Simulation summary

MoW2VSe5Te3 [Pm, #6] | PET-MAD-S 1.6 (machine-learned potential) (remark: doubtful: it includes the strain energy of another functional's geometry) | energy of mixing ΔE_mix (reference states: Mo3VSe5Te3 and W3VSe5Te3, both in space group Pm) -1.297 meV per atom